Calculations on a GeNb$_8$(100) slab in Fmmm (9.2 Å film) with HISS (remark: doubtful: it includes the strain energy of another functional's geometry) yield a surface energy of 2.32 J/m².